First-principles data

With r2SCAN+rVV10, we obtain for Pca2₁ HfO2 with Sc on 3.12% and P on 3.12% of the cation sites (zero stress, single Hf30ScPO64 SQS cell, homogeneous polarization switching with polar and spacer layers interchanged) (remark: not checked against measurements) an energy of the polarization-reversed state with respect to the starting state, for a fixed dopant arrangement of -1.7 meV per formula unit and a half the switched polarization along c of 48.6 μC/cm².
With PBEsol on HSE06 geometries, we obtain for Hf on Si's site next to Hf on Si's site in beta-Si3N4 (space group P63/m) (charge -1, spin 1/2, about C1 symmetry, nucleus: Si with 4 N at 1.68 to 1.75 Å, 3.0 Å from the atom with the most spin) a spin-up minus spin-down electron count in the atom's Voronoi cell of 0.072 electrons.
Calculations on the reaction MoCp2Cl2* → MoCp2Cl* + Cl* on Mo(110) with rev-vdW-DF2 (remark: this method missed its lab check; it probably has a faster way to split; further bonds break past the saddle) yield an Ea from the adsorbed reactant of 0.26 eV and a transition-state energy relative to the gas-phase reactant of -3.02 eV.
Calculations on an O atom (neighbours Zn at 1.91 Å (which has 3 O), In at 2.11 Å (6 O), Zn at 2.13 Å (4 O), Zn at 2.18 Å (4 O); 2.73 Å from the defect) at an O vacancy (charge +2; the missing O was bonded to 4 Zn; nearest metals Zn at 1.5 Å, Zn at 1.9 Å, Zn at 2.8 Å, Zn at 2.9 Å and Zn at 3.0 Å) in a-InZnO (In:Zn = 1:3) with r2SCAN ΔSCF (remark: not checked against measurements; a learned potential made the glass; includes a lasting rearrangement of the glass; without the cell's charged background, about 0.2 eV higher per unit of positive charge) yield an O 1s core-level binding energy shift relative to the O average in the defect-free film of 0.51 eV.
With LDA, we obtain for gallium-doped tetragonal Hf0.75Zr0.25O2 (space group P42/nmc) with Ga on 6.25% of its cation sites and compensating vacancies on 1.56% of its O sites (fully relaxed Hf23Zr7Ga2O63 supercell, one special quasi-random structure) (remark: the same calculation in r2SCAN+rVV10 missed its lab check; the tetragonal cell is distorted, and is tetragonal only on average) a relative energy with respect to the ferroelectric Pca2_1 phase of 8.8 meV per formula unit.
With ωB97M-V//ωB97X-D3(BJ), we obtain for the addition channel of the gas-phase MoO2Br2 + HCOOH reaction leading to MoO(HCOO)(OH)Br2 an Eckart-barrier tunneling enhancement factor at the highest saddle point at 100 °C of 1, an Eckart-barrier tunneling enhancement factor at the highest saddle point at 200 °C of 1, an Eckart-barrier tunneling enhancement factor at the highest saddle point at 300 °C of 1 and an Eckart-barrier tunneling enhancement factor at the highest saddle point at 400 °C of 1.
Calculations on a Ga atom (bonded to 5 O; 3.86 Å from the defect) at an O vacancy holding one H (charge +1; as H on metal; the missing O was bonded to 4 In; nearest metals In at 2.2 Å, In at 2.2 Å, In at 2.4 Å, In at 2.6 Å and In at 3.6 Å) in a-InGaO (In:Ga = 2:1) with HSE06 on r2SCAN geometries (remark: such values missed their lab check; a learned potential made the glass) yield a ⁷¹Ga quadrupole coupling constant (C_Q) of -23.8 MHz.
With rev-vdW-DF2, we obtain for solid Cr(C7H5N)2 (C7H5N has SMILES N#Cc1ccccc1) (P21/c molecular crystal with 4 formula units in the primitive unit cell) a crystal density of 1.664 g/cc, a lattice parameter along the unique axis of 12.048 Å and a lowest non-acoustic phonon frequency at the Gamma point of 31 cm^-1.